Q: What does r²SCAN+rVV10 give for Ti2CO2 (space group I-4m2)?
A: The calculated widest gap near the Fermi level is 1.179 eV and the calculated gap between filled and empty levels is 1.179 eV.

Q: What does GGA-PBEsol give for the (001) surface of Nb4N5 (space group I4/m) (6.4 Å film)?
A: The density of states within about 0.2 eV of the Fermi level is 0.341 states/eV per atom.

Q: What does SevenNet-0 (machine-learned potential) give for a (11-20)-oriented surface of NaLuS2 (space group R-3m) (film thickness 3.9 Å)?
A: The surface energy is 0.64 J/m2.

Task: estimate the GGA-PBE result for Ba2AlNbO6 (space group P4/mmm).
Answer: lattice constant a 4.042 Å and lattice constant c 8.093 Å

Q: What does GGA-PBEsol give for a neutral Co self-interstitial in β-Co (supercell size: 27 atoms)?
A: The spin polarisation near the Fermi level is -40.71 % and the largest spin moment on one atom is 1.643 μB.

Task: estimate the PET-OMAD-S+D3(BJ) (machine-learned potential) result for an ultrathin sheet of 1T-HfSe2 (space group P-3m1) (2L).
Answer: cleavage energy 0.75 J/m2

Q: What does PET-OMAD-S (machine-learned potential) give for Mo3InTe3 (space group P6_3/m)?
A: The volume is 24.7 Å³/atom.

Q: What does SCAN give for the (010) surface of RhSi (space group P21/c) (6.9 Å film)?
A: The density of states within about 0.2 eV of the Fermi level is 0.294 states/eV per atom.

Q: What does PET-OMat-S (machine-learned potential) give for the (10-10) surface of NiMoP2 (space group P63/mmc) (14.5 Å film)?
A: The surface energy is 1.45 J/m2.

Task: estimate the GGA-PBEsol result for the (110) surface of Na2HF (space group P4/mmm) (9.4 Å film).
Answer: ionization potential 4.36 eV

Experimentally, Si0.5Ge0.5 (alloy, amorphous) has an optical gap of 1.43 eV (film, hydrogenated a-Si,Ge:H, about 50 at.% Ge, magnetron sputtered, Tauc plot).
Task: estimate the HSE result for In substituting for Si in zinc-blende SiGe (space group F-43m) (1 in 27).
Answer: calculated widest gap near the Fermi level 0.828 eV, net spin moment of the cell 1 μB and largest spin moment on one atom 0.066 μB

Q: What does HSE give for Al-site Cd in a sheet of AlS (1 in every 18 substituted)?
A: The calculated widest gap near the Fermi level is 1.517 eV, the calculated gap between filled and empty levels is 1.378 eV and the largest spin moment on one atom is 0.116 μB.